{"compound": "Mo(110)-(2×1) with 0.5 ML of O in threefold hollow sites", "system": "surface Mo atom (bonded to O and 10 Mo, and to Cl of the adsorbate; 1.1 Å below the adsorbate-free surface's top heavy atom; one of 4 alike) beside reacted TaCl5 (split into Cl4Ta (on Mo and O) and Cl (on Mo)), adsorbed at an areal density of 0.89/nm²", "method": "r²SCAN+rVV10", "remark": "other products may be lower", "Mo-O bond distance [angstrom]": 2.06, "length of the shortest molybdenum–molybdenum bond [angstrom]": 2.60, "maximum Mo–Mo bond length [angstrom]": 3.23, "Mo–Cl bond length to the adsorbate [angstrom]": 2.59}
{"compound": "nickel monosilicide", "space_group": "Pnma", "system": "free-standing [010] NW (diameter 1.28 nm), modeled as a periodic Ni18Si18 cell of 36 atoms", "method": "PBEsol on rescaled r²SCAN geometries", "remark": "not checked against measurements", "formation energy per atom relative to the parent bulk crystal at 0 K [eV per atom]": 0.533, "effective surface energy γ_eff at 0 K (excess energy per nominal area) [J/m^2]": 2.30}
{"compound": "amorphous Al2O3 surface with an OH density of 7.2 nm⁻²", "system": "reaction W(CO)6 → W(CO)5* + CO, lateral cell area: 1.11 nm²", "method": "rev-vdW-DF2//r²SCAN+rVV10", "remark": "r2SCAN+rVV10 missed its lab check on barriers; one patch of a glass that a learned potential made; other bonds change too; the slab has a lower form", "ΔETS (vs. separated reactants) [eV]": 0.69}
{"compound": "(O2)_i in a-InGaZnO4", "system": "charge 0, as a triplet O2 molecule, with O bonded to In at 2.63 Å, and O bonded to no metal", "method": "r²SCAN", "remark": "a learned potential made the glass", "r(O–O) [angstrom]": 1.206, "highest harmonic LVM wavenumber of the defect in a rigid host [1/cm]": 1571, "average Bader charge of those O atoms [e]": -0.04}